{"formula": "MgGa2GeSb4", "sg": "I-4", "xc": "r²SCAN", "B0 [GPa]": 48}